At the DD-RSH-CAM level, trigonal Cd3SSe2 (No. 156) shows a calculated maximum gap around the Fermi energy of 1.653 eV and a calculated E_LUMO − E_HOMO of 1.653 eV.
At the HSEsol level, a neutral Ga-on-P antisite (next to 3 B) in GaB3N2P2 (Cm) (32-atom cell) shows a mean density of states in a window of roughly ±0.4 eV centred on EF of 0.037 states/eV per atom.
At the HSE06 level, In at the Al position (InAl) (3-fold site) in hexagonal IrAl3 (No. 194) (1.85% In) (remark: doubtful: the cells may differ in a second way, such as a distortion that only some of them made, so their differences needn't come from the stated change) shows a mean density of states in a window of roughly ±0.4 eV centred on EF of 0.150 states/eV per atom.
At the r²SCAN level, monoclinic HgPbGe4Se4Te2 (No. 8) (remark: doubtful: it includes the strain energy of another functional's geometry) shows a ΔEf of -0.2 eV per atom.
According to HISS, the (100) facet of tetragonal Ba8Ca (No. 139) (12.8 Å film) (remark: doubtful: it includes the strain energy of another functional's geometry) has a surface formation energy of 0.4 J/m2.
According to GGA-PBEsol, the (001) surface of W4Mo3 (C2/m) (15.6 Å film) has a surface formation energy of 4.1 J/m2.
According to r²SCAN, a (101) film of NbRh (about 11 Å thick, with V for the outermost Nb) (remark: doubtful: the cells may differ in a second way, such as a distortion that only some of them made, so their differences needn't come from the stated change) has an E_vac − EF of 4.3 eV.
According to LDA, the (001) facet of tetragonal Cs2CaF4 (No. 139) (7.4 Å film) (remark: doubtful: it includes the strain energy of another functional's geometry) has a surface formation energy of 0.2 J/m2.
At the BEEF-vdW level, a neutral Se antisite on the Zr site (SeZr) in WC-type ZrSe (54-atom cell) shows a mean density of states in a window of roughly ±0.4 eV centred on EF of 0.296 states/eV per atom.
According to r2SCAN+D3(BJ)-ATM, Cd substituting for Zn in ZnTiNb2O8 (P2) (1 in 4) has a substitutional energy of 0.7 eV.
At the HSE06 level, Mg at the Mo position (MgMo) in trigonal molybdenum phosphide (No. 156) (1 in 18) shows a mean density of states in a window of roughly ±0.4 eV centred on EF of 0.310 states/eV per atom.
According to HSE06, Re substituting for Sn in LN-type ZnSnO3 (1 in 8) has a calculated maximum gap around the Fermi energy of 1.782 eV, a calculated E_LUMO − E_HOMO of 1.358 eV, a net spin magnetization integrated over the cell of 3 Bohr magnetons and a max. atomic spin moment ms of 1.807 Bohr magnetons. Experimentally, undoped ZnSnO3 (R3c) has a band gap of 3.4 eV.
At the r2SCAN+D4+SOC level, the (10-10) facet of hexagonal YbAuSb (No. 186) (16.1 Å film) (remark: doubtful: the average over energy may be far from the value at the Fermi level itself, and can even change the other way) shows a mean density of states in a window of roughly ±0.2 eV centred on EF of 3.840 states/eV per atom.
At the optB88-vdW level, Nb substituting for Ga in hexagonal GaTe (P63/mmc) (1 in 16) (remark: doubtful: it includes the strain energy of another functional's geometry) shows a substitutional energy of 2.3 eV.
According to GGA-PBEsol, the (010) facet of monoclinic BaSbAs (No. 11) (10.7 Å film) has a surface formation energy of 0.6 J/m2.
At the r²SCAN level, δ-Pd2Al3 (P-3m1) shows a mean density of states in a window of roughly ±0.4 eV centred on EF of 0.218 states/eV per atom.
According to r2SCAN+SOC, a neutral Zr vacancy (VZr) (next to 3 C and 3 N) in rhombohedral Zr3NbC2N2 (No. 166) (32-atom cell) has a mean density of states in a window of roughly ±0.4 eV centred on EF of 0.266 states/eV per atom.
According to OFR2, a neutral Hg vacancy (VHg) (site 1 of 2) in trigonal Hg2ZnSe3 (No. 156) (24-atom cell, from the pure elements) has a formation enthalpy of 1.8 eV.
At the HISS level, the (001) facet of tetragonal Ti2Nb (No. 139) (8.7 Å film) shows a calculated energy band gap of 0.0 eV. Experimentally, bulk Ti2Nb (phase not stated) has a band gap of 0 eV (a metal, no gap).
According to GGA-PBEsol, the (101) surface of Ge2Si (I41/amd) (7.7 Å film, hydrogen-capped) has a CBM depth below vacuum of 3.4 eV.
According to TPSS, orthorhombic Ta2ReMn (No. 51) (remark: doubtful: it includes the strain energy of another functional's geometry) has a ΔEf of -0.3 eV per atom.
At the r2SCAN+rVV10 level, As at the N position (AsN) (site 1 of 4) in monoclinic ScIn7N8 (No. 12) (1 in 16) shows a calculated E_LUMO − E_HOMO of 0.000 eV.
At the AM05 level, Co at the Fe position (Co_Fe) in tetragonal V5MoFe2 (No. 139) (25% Co) shows a mean density of states in a window of roughly ±0.4 eV centred on EF of 0.977 states/eV per atom, a spin polarisation near the Fermi level of 6.17 %, a net spin magnetization integrated over the cell of 0.798 Bohr magnetons and a max. atomic spin moment ms of 0.470 Bohr magnetons.
At the WC level, N at the O position (NO) in trigonal Cd2OS (No. 156) (25% N) shows a calculated E_LUMO − E_HOMO of 0.000 eV.
At the HSE06 level, tetragonal Y4Ni8AlGaGe6 (No. 121) shows a ΔEf of -0.8 eV per atom.
At the GGA-PBEsol level, Mo at the Ta position (MoTa) in monoclinic calcium pyrotantalate (No. 12) (1 in 6) shows a net spin magnetization integrated over the cell of 1 Bohr magnetons.
At the r²SCAN level, a neutral interstitial H atom (H_i) in tetragonal Nb5Ge2Sb (No. 140) (32-atom cell, from the pure elements) shows a formation enthalpy of -0.5 eV.
At the HSE06 level, the (110) facet of tetragonal Nb3W4Mo (No. 99) (6.7 Å film) shows a mean density of states in a window of roughly ±0.2 eV centred on EF of 0.793 states/eV per atom.
According to DD-r2SCANH, a neutral P vacancy (VP) (site 7 of 7) in monoclinic In3GaAl3P7 (No. 8) (42-atom cell) has a calculated maximum gap around the Fermi energy of 0.372 eV and a calculated E_LUMO − E_HOMO of 0.000 eV.
At the GGA-PBEsol level, the (100) surface of Ca2Cu3O5 (Cmmm) (3.8 Å film) shows a surface formation energy of 1.2 J/m2.
At the r2SCAN+rVV10 level, the (111) facet of cubic Fe3Ge (No. 221) (8.3 Å film) (remark: doubtful: it includes the strain energy of another functional's geometry) shows a surface formation energy of 2.0 J/m2.
According to LDA, the (100) facet of tetragonal PbB2Se4 (No. 97) (14.8 Å film) has a calculated lowest direct bandgap of 1.666 eV.